Simulation summary

* InAlP2 (space group P-4m2), Pd on Al's site: r²SCAN (remark: the spin is unsure) unpaired electrons (charge -2) 1, local moment on the Pd atom (charge -2, in its PAW sphere) 0.37 μB
* α-alumina (space group R$\bar{3}$c), calcium–fluorine defect pair ($\mathrm{Ca_{Al}}$–$\mathrm{F_{O}}$), charge -1, spin 1/2, about C1 symmetry, nucleus: O with 4 Al at 1.82 to 2.04 Å, 2.03 Å from the atom with the most spin: HSE06 (remark: this charge is never the stable one) isotropic ¹⁷O hyperfine coupling a -151 MHz, axial ¹⁷O hyperfine coupling b (A∥ = a + 2b) -10.4 MHz, quadrupole coupling eQVzz/h of ¹⁷O 2.41 MHz, field-gradient asymmetry η 0.63, net spin on the atom (in its Voronoi cell) 0.099 electrons, net s spin on the atom (in its PAW sphere) 0.016 electrons
* baddeleyite-type hafnium oxide, strontium–hydrogen defect pair ($\mathrm{Sr_{Hf}}$–$\mathrm{H_{i}}$), charge 0, spin 1/2, about C1 symmetry, nucleus: Hf with 7 O at 2.04 to 2.23 Å, 3.06 Å from the atom with the most spin: r2SCAN on HSE06 geometries (remark: this charge is never the stable one) net spin on the atom (in its Voronoi cell) -0.004 electrons
* α-cristobalite SiO2(101) with 4.9 single silanols per nm², band of the O-H stretch of hydrogen-bonded OH bonded to Si (2 modes per cell) at the reacting site before the step Hf-O-H* + GaMe3 → Hf-O-GaMe2* + CH4 (earlier: HfCl4 binds at O-H and loses Cl as HCl, then H2O replaces the grafted group's Cl with OH, releasing HCl (three times)), 1.6 nm² cell: r2SCAN+rVV10 (remark: such values missed their lab check in r2SCAN+rVV10) harmonic wavenumber of the band's lowest mode 3331 cm-1, harmonic wavenumber of the band's highest mode 3359 cm-1, harmonic wavenumber (as seen by a field normal to the surface) 3355 cm-1, harmonic wavenumber (as seen by a field parallel to the surface) 3336 cm-1
* In$_2$O$_3$ with an amorphous structure, O atom (bonded to 3 In; 3.70 Å from the defect) at an O vacancy holding one H (charge +1; as H on metal; the missing O was bonded to 4 In; nearest metals In at 2.3 Å, In at 2.4 Å, In at 2.5 Å, In at 2.6 Å and In at 3.5 Å): r²SCAN (remark: not checked against measurements; a learned potential made the glass; without the cell's charged background, about 0.2 eV higher per unit of positive charge; with the core hole its sign may differ) initial-state O 1s binding-energy shift (relative to its element's mean in the defect-free film) 0.05 eV, initial-state O 1s binding-energy shift (relative to the same atom without the defect) 0.06 eV
* monoclinic zirconia, germanium–tantalum defect pair ($\mathrm{Ge_{Zr}}$–$\mathrm{Ta_{Zr}}$), q = +1: r²SCAN (remark: such values missed their lab check, which had only other elements) initial-state Zr 3d binding-energy shift from the perfect crystal (one atom 3.1 Å from the defect's centre) 0.46 eV, initial-state Zr 3d binding-energy shift from the perfect crystal (one atom 4.1 Å from the defect's centre) 0.20 eV, initial-state Zr 3d binding-energy shift from the perfect crystal (one atom 4.4 Å from the defect's centre) 0.08 eV
* clean Mo(110), band of the symmetric Mo-N stretch of NH bonded to C and two Mo (mixed with the skeletal bend at C bonded to two C, Mo and N; one mode per cell) at the reacting site after the step aniline → NHPh* + H* (aniline dissociates at a bond to H), simulation cell of 1.1 nm²: PBEsol (remark: such values missed their lab check in r2SCAN+rVV10; the product may have lower forms) harmonic wavenumber 404 cm-1
* cyclo[CH2CH2CH2CH2CH] adsorbed on Rh(100): rev-vdW-DF2 (remark: some starts fell apart, so it may be short-lived) net Bader charge on the adsorbate -0.02 e, work function change on adsorption (one adsorbate per 1.16 nm²) -0.73 eV, highest harmonic wavenumber of the adsorbate 2995 cm-1
* H-terminated Si(001)-(2×1) under −3.0% biaxial strain, neutral Ga atom on Si's site, simulation cell of area 2.22 nm²: r2SCAN+rVV10 change in the cell's outward dipole (with Ga in the sixth atomic layer, from the slab with Ga in the ninth atomic layer) -0.07 e Å, change in the cell's outward dipole (with Ga in the top atomic layer, without that site's H, from the slab with Ga in the ninth atomic layer) 0.04 e Å
* elementary step Al(N(CH$_3$)$_2$)3* → Al(N(CH$_3$)$_2$)2* + N(CH$_3$)$_2$* on a CH$_2$CHCH$_2$-precovered (3.0 nm⁻²) Al/Ni-terminated NiAl(110) slab, A = 1.64 nm²: harmonic transition-state theory on RPBE//rev-vdW-DF2 (remark: the layer rearranges into a higher form than its reference, and a lower one may exist; may be too fast, as any rise to the separated fragments isn't counted; the reactant is unbound in this method, so this means little) log10 of the forward rate constant in s⁻¹ (200 °C) 3.7, log10 of the forward rate constant in s⁻¹ (300 °C) 5.5, log10 of the forward rate constant in s⁻¹ (400 °C) 6.7
* clean Si(001)-(2×1) surface, band of the rock of AsH2 bonded to Si (one mode per cell) at the reacting site after the step AsH3(g) → AsH2* + H* (at the two atoms of one dimer (bare Si and bare Sn)), simulation cell of 2.4 nm²: r2SCAN+rVV10 (remark: not checked against measurements; the product may have lower forms) infrared intensity (per cell, field normal to the surface) 2.0 km/mol
* beta-silicon nitride, carbon-on-nitrogen substitution ($\mathrm{C_{N}}$), 2c (threefold axis) N site, charge +1, C relaxed off-site: HSE06 on-site force constant of C (softest direction) 15.3 eV/Å², on-site force constant of C (intermediate direction) 30.0 eV/Å², on-site force constant of C (stiffest direction) 30.0 eV/Å²
* SnF$_4$ in its bulk form (space group I4/mmm), etch reaction SnF4(s) + C2H6(g) → SnF3(C2H5)(g) + HF(g): HSE06-D3(BJ)//r2SCAN+rVV10 (remark: only r2SCAN+rVV10 has a lab check's verdict) overall reaction energy per atom removed 1.90 eV
* B3 aluminum antimonide, interstitial iron ($\mathrm{Fe_{i}}$), charge q = 0, 2S = 2: PBEsol (partly with r2SCAN force constants) + T-matrix and Boltzmann transport (remark: the same calculation in r2SCAN missed its lab check; leaves out scattering by the defect's spin or reorientation) lattice thermal conductivity at 300 K (1e17 defects/cm³) 40.7 W/(m K), lattice thermal conductivity at 300 K (1e18 defects/cm³) 40.3 W/(m K), lattice thermal conductivity at 300 K (1e19 defects/cm³) 37.3 W/(m K), lattice thermal conductivity at 300 K (1e20 defects/cm³) 24.7 W/(m K), lattice thermal conductivity at 300 K (1e21 defects/cm³) 10.2 W/(m K)
* layer of (100)-oriented o-Hf$_{0.5}$Zr$_{0.5}$O$_2$ with an amorphous SiO$_2$ underlayer, added F atom (bonded to 1 Zr at 2.15 Å and 1 Hf at 2.16 Å with an angle of 108°; 0.8 Å into the orthorhombic Hf0.5Zr0.5O2 from the interface) at an O vacancy with added 2 F (charge 0; 0.7 Å into the orthorhombic Hf0.5Zr0.5O2 from the interface) in a stack: PBEsol ΔSCF on HSE06 geometries (remark: atoms' shifts narrowly missed their lab check; one small model of the interface; the alloy is an ordered stand-in) core-level F 1s binding energy (from the valence band maximum of orthorhombic Hf0.5Zr0.5O2, calibrated to one measured line) 683.47 eV
* H$_2$O$_2$(ads) → OOH(ads) + H(ads) on MeCp-covered Ir(111) (1.9 MeCp/nm²), A = 1.61 nm²: rev-vdW-DF2 (remark: this method missed its lab check on clean surfaces' barriers; any barrier to entering the layer is left out) energy of the transition state relative to the gas-phase reactant -0.29 eV
* monolayer MoS$_2$ with 5.7 H per nm² adsorbed, cell area 1.40 nm²: RPBE//r2SCAN+rVV10 (remark: a rebuilt layer, which a real surface needn't reach; its electronic state is in doubt) shift of the vacuum level from the unmodified surface (against the potential deep in the slab) -0.32 eV
* amorphous Si$_2$N$_2$O surface with NH$_2$, OH and NH densities of 1.7, 3.4 and 3.4 nm⁻², respectively, O atom (bonded to C, and to Si of the surface; accepting an H bond from O) of intact adsorbed MeCHO, adsorbed at an areal density of 0.85/nm²: r2SCAN ΔSCF on r2SCAN+rVV10 geometries (remark: not checked against measurements; one small patch, and a learned potential made the glass; the surface is metastable, as it has a lower form; at best metastable, as a reacted form is lower) core-level O 1s binding-energy shift (relative to O bonded to C in gaseous MeCHO) -1.45 eV, initial-state part of the O 1s shift (relative to O bonded to C in gaseous MeCHO) 0.21 eV, final-state (screening) part of the O 1s shift (relative to O bonded to C in gaseous MeCHO) -1.66 eV
* HCOOH* → HCO* + OH* on CO-precovered Ru(0001) (5.9 CO/nm²), A = 1.02 nm²: RPBE//rev-vdW-DF2 (remark: an adsorbed state may be short-lived) reverse activation barrier from the separately adsorbed products 0.65 eV
* RhAl (space group Pm-3m), La on Al's site: r²SCAN (remark: not checked against measurements) solution energy (against bulk La and bulk Al) 3.83 eV
* amorphous InGaZnO4 (cooled at 3 K/ps), O atom (bonded to 2 In and 2 Zn; 2.86 Å from the defect) at an O vacancy with one H 2.1 Å away (charge -1; as H on metal; the missing O was bonded to 2 In, 1 Ga and 1 Zn; the metals nearest to the vacant site are In at 1.3 Å, In at 2.1 Å, Ga at 2.3 Å, Zn at 2.7 Å and Ga at 3.4 Å): r²SCAN (remark: such values missed their lab check; a learned potential made the glass; metals trap two of the electrons, and in HSE06 such forms are almost never as stable as charge +1) quadrupole coupling C_Q of ¹⁷O 3.12 MHz, field-gradient asymmetry η 0.33
* near-interface V_C at SiO$_2$/4H-SiC(1$\bar{1}$00), 1.2 Å inside the 4H-SiC as measured from interface 2, site with 4 bonds to Si: HISS (remark: one site in one model; the carrier is trapped on other atoms nearby; involves a charge that breaks a bond of the interface's own; the same calculation in HSE06 missed its lab check) effective correlation energy U (charge -1) -0.42 eV
* titanium (space group P6$_3$/mmc), interstitial nickel ($\mathrm{Ni_{i}}$): r²SCAN (remark: not checked against measurements) solution energy (against bulk Ni) 1.20 eV
* amorphous In-Ga oxide (In:Ga = 3:1), In atom (bonded to 4 O; 3.04 Å from the defect) at interstitial H (charge +1; as a hydroxyl; nearest metals In at 2.4 Å, In at 2.6 Å, Ga at 2.8 Å, In at 2.8 Å and In at 3.0 Å): r²SCAN (remark: such values missed their lab check, which had only other elements; a learned potential made the glass; includes a lasting rearrangement of the glass) quadrupole coupling C_Q of ¹¹⁵In 199 MHz, field-gradient asymmetry η 0.76